Simulation summary

## aqueous cleavage of the Si-O bond of Si(OH)2-O in the ring Si(OH)2O(SiH2O)4 (a cluster model of SiO2) by water, 3 further explicit waters, in pure water, associative path
r2SCAN-D4/SMD//B3LYP-D4 results
remark: this method missed its lab check
overall free-energy barrier ΔG‡ (25 °C, largest climb from the reactants or any earlier minimum): 69.3 kJ mol⁻¹
common logarithm of the transition-state theory (TST) rate per bond per second in pure water at 25 °C: 0.7

## Si–Si bond cleavage by aqueous HF$_2$⁻ at the (100)-like SiH$_2$-Si edge site of the H-terminated Si10 cage cluster, 3 further explicit waters, etchant at 1 mol/L, associative path
r2SCAN-D4/SMD//B3LYP-D4 results
remark: this method missed its lab check; rough, as its top isn't a saddle; B3LYP-D4 and ωB97M-V disagree, so the saddle may be misplaced
overall free-energy barrier ΔG‡ (25 °C, largest climb from the reactants or any earlier minimum): 97.9 kJ mol⁻¹
base-10 logarithm of the per-bond Eyring rate in s⁻¹ at 25 °C and an etchant concentration of 1 mol L⁻¹: -4.4